Calculated properties

1. tetragonal AGS, S(Ga) defect, growth conditions giving the lowest defect formation energy: r2SCAN with HSE06 band edges formation energy E_f of the defect with charge +1 for a Fermi level at the top of the valence band 1.86 eV, formation energy E_f of the defect with charge 0 for a Fermi level at the top of the valence band 2.24 eV, formation energy E_f of the defect with charge -1 for a Fermi level at the top of the valence band 3.35 eV
2. double perovskite Ca₂CrTaO₆, (010) surface, terminated by 2 O, with Ca beneath: r2SCAN+U filled surface-state level above Ev 0.75 eV, unoccupied surface-state position below the conduction band edge 0.23 eV, scalar surface stress ½ Tr f (positive if tensile) 0.5 N/m
3. CuPt-ordered In2AsP in R3m, Mg on In's site, site 3a at 0 0 0.5, in the growth that favours it most: r2SCAN+rVV10 with HSE06 band edges formation energy E_f of the defect with charge 0 for a Fermi level at the top of the valence band 0.92 eV, formation energy E_f of the defect with charge -1 for a Fermi level at the top of the valence band 0.94 eV
4. beta-Sn in I41/amd, dilute Nb solute: r²SCAN (remark: it replaces Sn) ΔH_sol (elemental solute reference) 1.51 eV, ΔV on adding the solute -6.1 Å³ per solute atom, magnetic moment m of the solute 1.0 μB, strongest impurity–vacancy binding energy (vacancy on a neighbouring site) -0.16 eV
5. Sc2(CN2)3 in R-3c, Mn on Sc's site: r2SCAN with HSE06 band edges transition level ε(0/+1) measured from the VBM 1.53 eV, transition level ε(0/+1) measured down from the CBM 3.14 eV, transition level ε(-1/0) measured from the VBM 2.08 eV, transition level ε(-1/0) measured down from the CBM 2.59 eV
6. manganese disulphide (MnS₂) in Pnnm, (010) surface, S-terminated, with Mn beneath: r²SCAN γ_surf 0.34 J m-2
7. elemental silicon (Si), Hᵢ-Nᵢ pair: HSE (remark: shallow levels aren't counted) charge state with the lowest formation energy at every EF in the gap 0 e
8. ScWN₃ in P2₁/m, Hᵢ defect: r2SCAN with HSE06 band edges (remark: further charges may be stable) transition level ε(-1/+1) measured from the VBM 2.49 eV, transition level ε(-1/+1) measured down from the CBM 0.09 eV
9. monazite-type strontium selenate, V(Se)[0] defect, Se-rich: r²SCAN variation of the total magnetic moment 0.0 μB
10. Ba₄PtCuZn₂ in P6̄m2, (0001) surface, Ba-terminated, with PtZn beneath: r2SCAN+rVV10 E_vac − EF 2.58 eV
11. MgZnSe2 in I-42d, interstitial H, in the growth that favours it most: r2SCAN+rVV10 with HSE06 band edges formation energy for EF in the middle of the band gap 1.98 eV
12. Ba2InTaO6 in Fm-3m, (100) surface, ending in O over 2 Ba, from the bulk band edges: HSE ionisation energy 4.90 eV